PBEsol ΔSCF on r²SCAN+rVV10 geometries predicts that a C atom (in C7H12NOZr; bonded to H, 2 C and Zr; one of 5 alike) of the adsorbed product of the step O-Zr(C5H5)(NMe2)2* + H2O → O-Zr(C5H5)(NMe2)(OH)* + HNMe2 (earlier: ZrCp(NMe2)3 binds at O-H and loses NMe2 as HNMe2) on hydroxylated hexagonal La2O3(0001) (10.0 OH/nm²) (areal coverage of 0.83 per square nanometer) (remark: its lab check passed, but had no case like this; one of several forms of this termination; the surface is metastable, as it has a lower form; the product may have lower forms; a little less sure, as it converged slowly) has a C 1s BE (vs. E_vac of the adsorbate-free surface, one-point calibration to experiment) of 288.18 eV.